First-principles data

r2SCAN with HSE06 band edges gives a Ga-on-N antisite defect (Ga<sub>N</sub>) in wurtzite gallium nitride (#186) a unpaired electrons (charge +2) of 2.
r2SCAN with HSE06 band edges gives Ti on Nb's site in B-Nb2O5 (C2/c) a unpaired electrons (charge +1) of 0.00.
r2SCAN+rVV10 with HSE06 band edges gives the Y vacancy (V<sub>Y</sub>) in Ba<sub>2</sub>YGaTe<sub>5</sub> (#36) a unpaired electrons (charge +1) of 0.00, a unpaired electrons (charge -2) of 1 and a unpaired electrons (charge -3) of 0.00.
r2SCAN with HSE06 band edges gives the O vacancy (Vac<sub>O</sub>) in calcium metavanadate (CaV<sub>2</sub>O<sub>6</sub>) (#12) (Wyckoff position 4i (0.09, 0, 0.73)) (remark: further charges may be stable) a unpaired electrons (charge 0) of 2.
r2SCAN with HSE06 band edges gives Ru in an interstitial position (Ru<sub>i</sub>) in hafnium oxide (HfO<sub>2</sub>) (#29) (remark: further charges may be stable) a unpaired electrons (charge +1) of 1.
r2SCAN with HSE06 band edges gives the Sb vacancy (V<sub>Sb</sub>) in hexagonal perovskite Ba<sub>3</sub>MgSb<sub>2</sub>O<sub>9</sub> a unpaired electrons (charge +3) of 2.
r2SCAN with HSE06 band edges gives O vacancy in scheelite-type YVO4 (I41/a) a unpaired electrons (charge 0) of 2.